{"compound": "a-SiO2 (4.1 OH/nm²)", "system": "bis(acetylacetonato)dicarbonylruthenium adsorbed on a full inhibitor layer of acetic acid (bound by AcOH + OH* → C2H3O2* + H2O; 3.4 per nm²), less one molecule per cell,, 1.45 nm² surface unit cell", "method": "rev-vdW-DF2//r2SCAN+rVV10", "remark": "not checked against measurements; one patch of a glass that a learned potential made; the slab has a lower form", "molecular adsorption energy, E(surface + molecule) − E(surface) − E(molecule) [eV]": -0.90}
{"compound": "bare Ru(0001) slab", "system": "MoO2Br2 adsorbed, 1.01 nm² surface unit cell", "method": "r2SCAN+rVV10", "remark": "the adsorbed molecule has a nearly broken bond", "molecular adsorption energy, E(surface + molecule) − E(surface) − E(molecule) [eV]": -4.28}
{"compound": "amorphous Si3N4 film surface with NH2 and NH site densities of 4.3 and 4.3 nm⁻², respectively", "system": "(cyclopentadienyl)tris(dimethylamido)hafnium adsorbed on a full inhibitor layer of butylamine (bound by BuNH2 → C4H11N*; 1.7 per nm²), less one molecule per cell,, 1.16 nm² surface unit cell", "method": "ωB97M-V//r2SCAN+rVV10", "remark": "not checked against measurements; one patch of a glass that a learned potential made; the slab has a lower form", "molecular adsorption energy, E(surface + molecule) − E(surface) − E(molecule) [eV]": -1.31}